r2SCAN predicts that the (102) tetragonal Zn8GaSi7Sb16 surface (space group I-4, tetragonal) has a γ_surf of 0.64 J m⁻².
r2SCAN+U predicts that the (02-21) rhombohedral MgNi4O8 surface (space group R-3m, rhombohedral) has a γ_surf of 1.44 J m⁻².